Simulation summary

We ran HISS on a near-interface H-decorated B_C defect in the polar-face SiO2/4H-SiC stack (6.4 Å into the 4H-SiC from interface 1, the Si face, (0001), of 4H-SiC against SiO2) (remark: one site in one model; a metastable level in HSE06; the passivant doesn't stay bonded at the defect; the same calculation in HSE06 missed its lab check) and found that its transition level above valence band of 4H-SiC (-1/-2) is 2.39 eV.